DFT results

Calculations on I-42m Zr3GeO8(101) on Fm-3m Pt(111) with r²SCAN+rVV10 (remark: this method missed its lab check) yield an out-of-plane static εr of the film of 26.2. With r²SCAN+rVV10, we obtain for hexagonal BeO(10-10) on top of fcc Rh(100) (remark: this method missed its lab check) an out-of-plane static εr of the film of 6.70. With r²SCAN+rVV10, we obtain for tetragonal MgF2(101) on top of cubic Ir(111) (remark: this method missed its lab check) an out-of-plane static εr of the film of 4.80. With r²SCAN+rVV10, we obtain for Pca21 HfO2(100) on Fm-3m Ni(100) (remark: this method missed its lab check) an out-of-plane static εr of the film of 18.5. With r²SCAN+rVV10, we obtain for orthorhombic ScAlN2(110) on top of cubic NiAl(110) (remark: this method missed its lab check) an out-of-plane static εr of the film of 10.3. Calculations on cubic ZrO2(110) (distorted by relaxation) on top of cubic NiAl(110) with r²SCAN+rVV10 (remark: it rests on a soft mode; this method missed its lab check) yield an out-of-plane static εr of the film of 31.2. Calculations on Pnma LaScO3(100) on Im-3m Ta(110) with r²SCAN+rVV10 (remark: this method missed its lab check) yield an out-of-plane static εr of the film of 28.0. With r²SCAN+rVV10, we obtain for P4/nmm LaOBr(001) on P-6m2 WC(10-10) (remark: this method missed its lab check) an out-of-plane static εr of the film of 11.1. With r²SCAN+rVV10, we obtain for rhombohedral Al2O3(0001) on top of fcc Rh(111) (remark: this method missed its lab check) an out-of-plane static εr of the film of 11.3. Calculations on I-42d SiO2(100) on Fm-3m Al(100) with r²SCAN+rVV10 (remark: this method missed its lab check) yield an out-of-plane static εr of the film of 3.77. Calculations on Pnma LaLuO3(100) on Fm-3m Pt(100) with r²SCAN+rVV10 (remark: this method missed its lab check) yield an out-of-plane static εr of the film of 25.5. Calculations on rock-salt MgO(100) on top of fcc Rh(100) with r²SCAN+rVV10 (remark: this method missed its lab check) yield an out-of-plane static εr of the film of 9.81. Calculations on SiO2 on top of Si0.75Ge0.25(001) with r²SCAN+rVV10 (remark: not checked against measurements) yield an out-of-plane static εr of the film of 3.73. With r²SCAN+rVV10, we obtain for hexagonal BeO(11-20) on top of cubic VN(100) (remark: this method missed its lab check) an out-of-plane static εr of the film of 6.70. Calculations on tetragonal LaOF(001) on top of cubic ZrN(100) with r²SCAN+rVV10 (remark: this method missed its lab check) yield an out-of-plane static εr of the film of 10.7. Calculations on monoclinic Nb2O5(100) on top of cubic Ir(111) with r²SCAN+rVV10 (remark: it rests on a soft mode; this method missed its lab check) yield an out-of-plane static εr of the film of 39.8. With r²SCAN+rVV10, we obtain for monoclinic ZrO2(110) on top of cubic Ir(100) (remark: this method missed its lab check) an out-of-plane static εr of the film of 21.1. With r²SCAN+rVV10, we obtain for hexagonal BN(0001) on top of 1L HfSe2 (remark: this method missed its lab check) an out-of-plane static εr of the film of 3.26. Calculations on orthorhombic SrHfO3(010) on top of fcc Au(100) with r²SCAN+rVV10 (remark: this method missed its lab check) yield an out-of-plane static εr of the film of 28.6. Calculations on tetragonal MgF2(101) on top of fcc Rh(111) with r²SCAN+rVV10 (remark: this method missed its lab check) yield an out-of-plane static εr of the film of 4.81. With r²SCAN+rVV10, we obtain for triclinic HfZrO4(101) on top of fcc Pt(100) (remark: this method missed its lab check) an out-of-plane static εr of the film of 17.3. With r²SCAN+rVV10, we obtain for perovskite YScO3(100) on top of fcc Pd(110) (remark: this method missed its lab check) an out-of-plane static εr of the film of 20.2. With r²SCAN+rVV10, we obtain for cubic C(100) on top of tetragonal MoO2(001) (remark: this method missed its lab check) an out-of-plane static εr of the film of 5.80. Calculations on monoclinic Al2O3(100) on top of cubic Fe(100) with r²SCAN+rVV10 (remark: this method missed its lab check) yield an out-of-plane static εr of the film of 8.11. With r²SCAN+rVV10, we obtain for rhombohedral AlF3(01-12) on top of bcc Ta(110) (remark: this method missed its lab check) an out-of-plane static εr of the film of 4.87. Calculations on trigonal GeO2(10-10) on top of 1L WSe2 with r²SCAN+rVV10 (remark: this method missed its lab check) yield an out-of-plane static εr of the film of 6.47. With r²SCAN+rVV10, we obtain for Fm-3m SrF2(111) on Fm-3m Ir(111) (remark: this method missed its lab check) an out-of-plane static εr of the film of 6.39. With r²SCAN+rVV10, we obtain for perovskite LaLuO3(100) on top of cubic FeCo(110) (remark: this method missed its lab check) an out-of-plane static εr of the film of 25.5. Calculations on cubic HfO2(111) (distorted by relaxation) on top of hexagonal Co(0001) with r²SCAN+rVV10 (remark: it rests on a soft mode; this method missed its lab check) yield an out-of-plane static εr of the film of 41.0. Calculations on cubic BaF2(110) on top of rutile IrO2(100) with r²SCAN+rVV10 (remark: this method missed its lab check) yield an out-of-plane static εr of the film of 7.51. With r²SCAN+rVV10, we obtain for cubic ZnGa2O4(110) on top of fcc Ni(110) (remark: this method missed its lab check) an out-of-plane static εr of the film of 10.5. Calculations on P42/nmc ZrO2(101) on Fm-3m Pt(111) with r²SCAN+rVV10 (remark: it rests on a soft mode; this method missed its lab check) yield an out-of-plane static εr of the film of 47.3.